Simulation summary

constrained RPA (on r2SCAN's bands without spin) predicts that MgVO3 (Cmcm) (bands: r2scan) has a U_cRPA (frontier d bands) of 3.9 eV, a U/W (cRPA, frontier d bands) of 5.24 and a ratio (cost of electron transfer between two ions)/(orbital broadening by hopping) of 5.13.